Within r2SCAN meta-GGA, an added Co atom in a-SiOCN (11% H) (q = 0, cell-to-cell mean) (remark: the glass is a bond-switching model) is found to have a Bader charge of Co at the migration saddle point of 0.36 e, a total magnetic moment at the transition state of migration of 1 μ_B, a NN distance of Co (migration transition state, TS) of 1.63 Å and a saddle-point strain energy of the amorphous network during migration of 2.03 eV.
Within CCSD(T)//ωB97X-D3(BJ), the gas-phase dissociative ionization e⁻ + FeMe → Fe⁺ + CH3 + 2 e⁻ (remark: not checked against measurements; spin-contaminated; a ground state's spin is unsure) is found to have a reaction threshold energy from thermochemistry at 0 K of 9.57 eV.